With HSE06 hybrid DFT, we obtain for near-interface Ga vacancy in a pseudomorphic Al0.5Ga0.5N/GaN(0001) heterostructure (1.6 Å into Al0.5Ga0.5N from interface 1, Ga-face (0001) GaN against Al0.5Ga0.5N, site bonded to 4 N) (remark: one site in one model) a net spin polarization N↑ − N↓ in charge state 0 of 3 Bohr magnetons, a smallest N-N interatomic distance across the vacant site (charge state 0) of 3.44 Å and a largest atomic Hirshfeld spin population, on N, charge state 0 of 0.62 Bohr magnetons.

With HSE06 hybrid DFT, we obtain for an O vacancy near the interface of SiO2 on Si0.5Ge0.5(001) strained to Si (5.6 Å into the amorphous SiO2 from interface 1, at a site bonded to 2 Si) (remark: one site in one model) a net spin polarization N↑ − N↓ in charge state 0 of 0.00 Bohr magnetons and a smallest Si-Si interatomic distance across the vacant site (charge state 0) of 2.52 Å.

Calculations on N on O's site near the interface of amorphous SiO2 on amorphous InGaZnO4 (2.5 Å into the amorphous InGaZnO4 from interface 1, at a site bonded to 1 Ga + 1 In + 1 Zn) with HSE06 hybrid DFT (remark: one site in one model) yield a net spin polarization N↑ − N↓ in charge state +1 of 0.00 Bohr magnetons, a length of the shortest bond formed by the N atom, with O, charge state +1 of 1.498 Å and an IAO-based partial atomic charge on N at total charge +1 of -0.74 e.

With HSE06 hybrid DFT, we obtain for O vacancy with 2 added H atoms near the amorphous HfO2/amorphous SiO2 interface (z = 2.7 Å into amorphous HfO2, with z = 0 at interface 1) (remark: one site in one model) a net spin polarization N↑ − N↓ in charge state +2 of 0.00 Bohr magnetons.

With HSE06 hybrid DFT, we obtain for a vacancy on the Si site near the SiO2-on-4H-SiC(1-100) interface (2.1 Å inside the 4H-SiC as measured from interface 2, site with 4 bonds to C) (remark: one site in one model; the defect moves or rebonds away from this site) a net spin polarization N↑ − N↓ in charge state +2 of 0.00 Bohr magnetons and a smallest C-C interatomic distance across the vacant site (charge state +2) of 1.48 Å.

With HSE06 hybrid DFT, we obtain for an H-containing As vacancy near the interface of Al2O3 on an As-terminated In0.5Ga0.5As(001) surface (top interface Al2O3/In0.5Ga0.5As(001) with As termination, no. 1, 1.1 Å on the In0.5Ga0.5As side) (remark: one site in one model) a net spin polarization N↑ − N↓ in charge state +2 of 0.00 Bohr magnetons, a length of the shortest bond formed by the H atom, with Ga, charge state +2 of 1.591 Å and an IAO-based partial atomic charge on H at total charge +2 of -0.14 e.

With HSE06 hybrid DFT, we obtain for Ga_Hf near the a-HfO2/a-In3GaZn2O8 interface (distance to interface 1 = 5.8 Å, in a-HfO2, O coordination number 6) (remark: one site in one model) a net spin polarization N↑ − N↓ in charge state +1 of 0.00 Bohr magnetons, a length of the shortest bond formed by the Ga atom, with O, charge state +1 of 1.907 Å and an IAO-based partial atomic charge on Ga at total charge +1 of 1.05 e.

With HSE06 hybrid DFT, we obtain for near-interface P vacancy in a pseudomorphic In0.5Ga0.5As/InP(001) heterostructure (5.2 Å deep in InP, measured from interface 1, 4-fold coordinated by In) (remark: one site in one model) a net spin polarization N↑ − N↓ in charge state +2 of 1 Bohr magnetons, a smallest In-In interatomic distance across the vacant site (charge state +2) of 4.48 Å and a largest atomic Hirshfeld spin population, on In, charge state +2 of 0.21 Bohr magnetons.

With HSE06 hybrid DFT, we obtain for an O vacancy near the interface of HfO2/SiO2 on Si(001) (model 2) (2.8 Å into the amorphous SiO2 from interface 3, the second interface of SiO2 with HfO2, at a site bonded to 2 Si) (remark: one site in one model; the carrier is trapped on other atoms nearby; its rebonding leaves an atom further out short of a bond; the defect moves or rebonds away from this site) a net spin polarization N↑ − N↓ in charge state +1 of 1 Bohr magnetons, a smallest Si-Si interatomic distance across the vacant site (charge state +1) of 4.47 Å and a largest atomic Hirshfeld spin population, on Si, charge state +1 of 0.53 Bohr magnetons.

With HSE06 hybrid DFT, we obtain for a nitrogen dangling bond with three Ga neighbours plus an added F atom, near the interface of Si3N4 grown on the polar faces of GaN (1.0 Å deep in GaN, interface 2, N-face (000-1) GaN/Si3N4) (remark: one site in one model; the passivant doesn't stay bonded at the defect; the defect moves or rebonds away from this site; its depth differs with its charge) a net spin polarization N↑ − N↓ in charge state -2 of 0.00 Bohr magnetons, a length of the shortest bond formed by the F atom, with Si, charge state -2 of 1.660 Å and an IAO-based partial atomic charge on F at total charge -2 of -0.57 e.

Calculations on one Ne atom on free-standing monolayer 1H-MoS2 with a vacancy of one Mo and all its six S neighbours (noncovalently adsorbed) with RPBE-D3(0) on r²SCAN+rVV10 geometries yield a total magnetization of 6 Bohr magnetons.

With HSE06 hybrid DFT, we obtain for an O vacancy with 2 H atoms added near the interface between amorphous SiO2 and β-Ga2O3(-201) (β-Ga2O3, d = 1.0 Å from interface 1) (remark: one site in one model; the passivant doesn't stay bonded at the defect; the defect moves or rebonds away from this site; its depth differs with its charge) a net spin polarization N↑ − N↓ in charge state +3 of 1 Bohr magnetons and a largest atomic Hirshfeld spin population, on Ga, charge state +3 of 0.57 Bohr magnetons.